Calculated properties

CrGa2Sb2 (Ibam) / r2SCAN meta-GGA / second-order elastic constant C44 46.5 GPa / second-order elastic constant C55 42.7 GPa / second-order elastic constant C66 63.1 GPa
Mo4NbW3 (Pmmm) / r2SCAN meta-GGA / second-order elastic constant C44 165 GPa / second-order elastic constant C55 109 GPa / second-order elastic constant C66 112 GPa
Ca3Au2In4 (C2/m) / r2SCAN meta-GGA / second-order elastic constant C46 -5.4 GPa
Tutton salt Rb2Mn(SO4)2·6H2O / r2SCAN+U / second-order elastic constant C46 -0.1 GPa
GeMg3Rh4 (R-3m) / r2SCAN meta-GGA / second-order elastic constant C11 264 GPa / second-order elastic constant C12 99.2 GPa / second-order elastic constant C13 89.7 GPa / second-order elastic constant C33 287 GPa / second-order elastic constant C44 78.9 GPa / second-order elastic constant C14 -2.1 GPa
cesium fluorosulfate (P21/c) / r2SCAN meta-GGA / second-order elastic constant C11 35.3 GPa / second-order elastic constant C12 13.0 GPa / second-order elastic constant C13 12.1 GPa / second-order elastic constant C22 32.9 GPa / second-order elastic constant C23 8.4 GPa / second-order elastic constant C33 26.3 GPa
VMn5Ru6 (Cmmm) / r2SCAN meta-GGA / second-order elastic constant C11 388 GPa / second-order elastic constant C12 92.4 GPa / second-order elastic constant C13 162 GPa / second-order elastic constant C22 387 GPa / second-order elastic constant C23 164 GPa / second-order elastic constant C33 312 GPa
Mo3S6Se2W (P-6m2) / r2SCAN+rVV10 / second-order elastic constant C11 226 GPa / second-order elastic constant C12 56.2 GPa / second-order elastic constant C13 10.6 GPa / second-order elastic constant C33 48.9 GPa / second-order elastic constant C44 15.6 GPa
BaF7VZn (P21/c) / r2SCAN+U / second-order elastic constant C44 30.6 GPa / second-order elastic constant C55 31.7 GPa / second-order elastic constant C66 34.3 GPa / second-order elastic constant C15 8.1 GPa / second-order elastic constant C25 -4.6 GPa / second-order elastic constant C35 6.3 GPa
IrSeTe2Y4 (P2/m) / r2SCAN+rVV10 / second-order elastic constant C11 115 GPa / second-order elastic constant C12 40.1 GPa / second-order elastic constant C13 45.0 GPa / second-order elastic constant C22 119 GPa / second-order elastic constant C23 51.3 GPa / second-order elastic constant C33 105 GPa
nickel ultraphosphate (P21/c) / r2SCAN+U / second-order elastic constant C11 77.9 GPa / second-order elastic constant C12 2.5 GPa / second-order elastic constant C13 24.0 GPa / second-order elastic constant C22 77.6 GPa / second-order elastic constant C23 21.1 GPa / second-order elastic constant C33 97.4 GPa
NbSi10W4 (I4/mmm) / r2SCAN meta-GGA / second-order elastic constant C11 394 GPa / second-order elastic constant C12 142 GPa / second-order elastic constant C13 101 GPa / second-order elastic constant C33 543 GPa / second-order elastic constant C44 217 GPa / second-order elastic constant C66 211 GPa
AgIn3Se5 (P1) / r2SCAN+rVV10 / second-order elastic constant C11 45.7 GPa / second-order elastic constant C12 30.7 GPa / second-order elastic constant C13 29.3 GPa / second-order elastic constant C22 61.6 GPa / second-order elastic constant C23 20.8 GPa / second-order elastic constant C33 51.1 GPa
samarium oxysulfide (P-3m1) / r2SCAN meta-GGA / second-order elastic constant C11 204 GPa / second-order elastic constant C12 90.9 GPa / second-order elastic constant C13 78.0 GPa / second-order elastic constant C33 195 GPa / second-order elastic constant C44 75.9 GPa / second-order elastic constant C14 1.3 GPa
Ag2AuSn2 (P-1) / r2SCAN meta-GGA / second-order elastic constant C45 -0.1 GPa / second-order elastic constant C46 -0.1 GPa / second-order elastic constant C56 -0.2 GPa
C12H13N3S (P-1) / r2SCAN+rVV10 / second-order elastic constant C24 1.0 GPa / second-order elastic constant C25 0.0 GPa / second-order elastic constant C26 -0.1 GPa / second-order elastic constant C34 -2.1 GPa / second-order elastic constant C35 2.1 GPa / second-order elastic constant C36 -3.2 GPa
Cs6Cr2O7 (P21/c) / r2SCAN+U / second-order elastic constant C11 47.4 GPa / second-order elastic constant C12 25.4 GPa / second-order elastic constant C13 21.9 GPa / second-order elastic constant C22 61.3 GPa / second-order elastic constant C23 27.0 GPa / second-order elastic constant C33 50.2 GPa
Ga4Rh3Sr2Zn (P-4m2) / r2SCAN meta-GGA / second-order elastic constant C11 134 GPa / second-order elastic constant C12 52.0 GPa / second-order elastic constant C13 86.6 GPa / second-order elastic constant C33 126 GPa / second-order elastic constant C44 33.3 GPa / second-order elastic constant C66 14.5 GPa
CCoInNi2 (P4/mmm) / r2SCAN meta-GGA / second-order elastic constant C11 333 GPa / second-order elastic constant C12 141 GPa / second-order elastic constant C13 124 GPa / second-order elastic constant C33 367 GPa / second-order elastic constant C44 78.7 GPa / second-order elastic constant C66 60.8 GPa
O3-NaCrO2 (R-3m) / r2SCAN+U / second-order elastic constant C11 306 GPa / second-order elastic constant C12 75.6 GPa / second-order elastic constant C13 63.2 GPa / second-order elastic constant C33 226 GPa / second-order elastic constant C44 73.8 GPa / second-order elastic constant C14 17.3 GPa
Ca2GeNi3Sn (Pmma) / r2SCAN meta-GGA / second-order elastic constant C44 26.2 GPa / second-order elastic constant C55 54.7 GPa / second-order elastic constant C66 52.3 GPa
Ca2YPtO6 (P21/c) / r2SCAN meta-GGA / second-order elastic constant C11 220 GPa / second-order elastic constant C12 134 GPa / second-order elastic constant C13 91.2 GPa / second-order elastic constant C22 261 GPa / second-order elastic constant C23 92.9 GPa / second-order elastic constant C33 256 GPa
Cu2MnSSe3Sn (Cm) / r2SCAN meta-GGA / second-order elastic constant C11 101 GPa / second-order elastic constant C12 34.4 GPa / second-order elastic constant C13 53.5 GPa / second-order elastic constant C22 104 GPa / second-order elastic constant C23 52.7 GPa / second-order elastic constant C33 82.8 GPa
Hf2FeNi9 (P4/mmm) / r2SCAN meta-GGA / second-order elastic constant C11 297 GPa / second-order elastic constant C12 153 GPa / second-order elastic constant C13 156 GPa / second-order elastic constant C33 292 GPa / second-order elastic constant C44 126 GPa / second-order elastic constant C66 122 GPa